DFT results

According to SOGGA11, BaGeP₂ (I4̄2d, No. 122) has a B0 of 44 GPa.

At the PBEsol level, Y substituting for Pd in delafossite PdCoO2 (R-3m) (1 in 7) shows a density of states within about 0.4 eV of the Fermi energy of 0.334 states/eV per atom.

At the r2SCAN level, neutral antisite platinum on the magnesium sublattice (next to 4 Mg and 8 Pt) in Mg₃Pt₄Zn (I4/mmm, No. 139) (periodic cell with 32 atoms) shows a density of states within about 0.4 eV of the Fermi energy of 0.258 states/eV per atom.

At the PBEsol level, a neutral gallium vacancy (site 3 of 3) in Ga₃AlN₄ (R3m, No. 160) (supercell size: 32 atoms, reference: pure elements) shows a formation energy E_f of 7.49 eV.

According to BEEF-vdW, a neutral F vacancy in RhF3 (Fd-3m) (32-atom cell, F-rich) (remark: doubtful: it includes the strain energy of another functional's geometry) has a formation energy E_f of 3.71 eV.

According to r2SCAN, nitrogen substituting for carbon (site 1 of 2) in Mo₂C (P3̄1m, No. 162) (1 of 9 replaced) has a density of states within about 0.4 eV of the Fermi energy of 0.645 states/eV per atom.

At the HSE06 level, neutral antisite titanium on the tantalum sublattice (next to 1 Ti and 7 W) in TiTa₆W₅ (Immm, No. 71) (periodic cell with 24 atoms) shows a density of states within about 0.4 eV of the Fermi energy of 0.735 states/eV per atom.

According to B1WC, bismuth substituting for mercury in Mg₃HgSe₄ (Pmn2₁, No. 31) (1 of 4 replaced) has a calculated width of the largest electronic gap close to EF of 1.477 eV, a calculated electronic gap between occupied and empty levels of 0.729 eV, a net spin magnetic moment per cell of 1 Bohr magnetons and a largest on-site spin moment of 0.334 Bohr magnetons.